{"formula": "La₄FeGa₃O₁₂", "sg": "P-1", "xc": "HSE06", "calculated band gap [eV]": 3.78}
{"formula": "Tl₂YGaCl₆", "sg": "R-3", "xc": "r²SCAN + SOC", "valence spin splitting [meV]": 0.00, "valence spin splitting coefficient α [eV Å]": 0.00, "conduction spin splitting [meV]": 0.00, "conduction spin splitting coefficient α [eV Å]": 0.00}
{"formula": "Pt₉Zn₂Sn", "sg": "P4/mmm", "xc": "r²SCAN", "electrons per atom (filled shells, Pt 5d)": 9.0, "band centre from the Fermi level (filled shells, Pt 5d) [eV]": -3.30, "electrons per atom (filled shells, Zn 3d)": 10, "band centre from the Fermi level (filled shells, Zn 3d) [eV]": -7.03, "electrons per atom (filled shells, Sn 5s)": 1.5, "band centre from the Fermi level (filled shells, Sn 5s) [eV]": -7.88}
{"formula": "Na₃AlAs₂", "sg": "Ibam", "xc": "r²SCAN", "bulk over shear modulus": 1.67, "longitudinal sound speed [km/s]": 4.02, "transverse sound speed [km/s]": 2.32, "mean sound speed [km/s]": 2.57, "Debye temperature [K]": 265, "minimum lattice thermal conductivity [W/(m K)]": 0.58}
{"formula": "Y3FeC3", "sg": "Cmcm", "xc": "r²SCAN", "states at the Fermi level per eV per atom of its element (Y 4d)": 0.41, "states at the Fermi level per eV per atom of its element (Fe 3d)": 0.38, "states at the Fermi level per eV per atom of its element (C 2p)": 0.14}
{"formula": "Rb2Bi2US6", "sg": "C2/m", "xc": "r²SCAN+rVV10", "magnetic moment [μB per atom]": 0.00}
{"formula": "Y3Sc2Sn3", "sg": "P63/mcm", "xc": "r²SCAN", "electrons per atom (filled shells, Y 4d)": 2.0, "band centre from the Fermi level (filled shells, Y 4d) [eV]": -1.53, "electrons per atom (filled shells, Sc 3d)": 1.8, "band centre from the Fermi level (filled shells, Sc 3d) [eV]": -1.56, "electrons per atom (filled shells, Sn 5s)": 1.4, "band centre from the Fermi level (filled shells, Sn 5s) [eV]": -7.56}
{"formula": "AuPa(PO₄)₂", "sg": "C2/m", "xc": "r²SCAN", "electron mass (along c) [m_e]": 50}
{"formula": "Rb2AgLuF6", "sg": "Fm-3m", "xc": "r²SCAN shifted to the HSE06 gap", "onset of direct absorption at 10 per μm [eV]": 7.68, "direct absorption at 589 nm [per μm]": 0.00, "efficiency of an ideal solar cell 0.5 μm thick by direct absorption [%]": 0.0}
{"formula": "Rb₂MnI₆", "sg": "Fm-3m", "xc": "r²SCAN+U+rVV10", "unscreened plasma energy of free electrons [eV]": 1.65, "lowest plasmon [eV]": 1.48, "width of clear window above plasmon [eV]": 0.00, "sunlight absorbed by an opaque piece [%]": 76, "daylight through a 10 nm film [%]": 90, "mean interband ε2 from 800 to 2500 nm": 8.0}
{"formula": "Bi₂GaAlO₆", "sg": "P2₁/c", "xc": "r²SCAN", "bulk modulus [GPa]": 188}
{"formula": "YCr(BO₃)₂", "sg": "R-3", "xc": "HSE06", "calculated band gap [eV]": 4.84}